Simulation summary

fluorite-type Al2Cu, -3% (001) biaxial strain
functional: PET-OMat-S (machine-learned potential)
energy relative to the unstrained cell: 14.06 meV/atom
mean in-plane stress, positive in tension: -4.839 GPa

Y3InN4 in #139
functional: r²SCAN
remark: without LO-TO splitting
highest zone-center phonon frequency: 476 cm⁻¹

Cd3In2GeO8 in #8, uniaxially strained by -1% along [100]
functional: r²SCAN
calculated smallest direct gap: 1.107 eV

HfTa2C3 in #164, uniaxially strained by -1% along [1-100]
functional: GGA-PBE
volume: 11.4 Å³ per atom

TaSnSe3Te in P3m1
functional: rVV10
density of states within about 0.2 eV of the Fermi level: 0.728 states/eV per atom

AgZn2InSe4 in #121
functional: GGA-PBE
mean electron effective mass: 0.05 electron masses

TaNbP2 in #44
functional: GGA-PBEsol
volume: 15.6 Å³ per atom

6H-SiC
functional: GFN1-xTB (tight binding)
shear modulus (Hill average): 135.7 GPa
Young's modulus (Hill average): 333.2 GPa
energy relative to the P-6m2 structure: -401.7 meV/atom
Poisson's ratio (Hill average): 0.228
Vickers hardness (empirical estimate): 20.49 GPa
lab value: shear modulus = 195 GPa (α (mainly 6H), ceramic, hot-pressed, Al-based sintering aid, ultrasonic wave speeds), Young's modulus = 450 GPa (α (6H)), Poisson's ratio = 0.16 (α (mainly 6H), ceramic, hot-pressed, Al-based sintering aid, ultrasonic wave speeds), Knoop hardness = 2480 kgf/mm² (6H)